Calculated properties

HSE predicts that Cr hopping between interstitial positions in aluminium nitride (triply positive, unpaired electrons: 3) has a ΔE_m for migration in the (0 0 1) plane of 2.33 eV.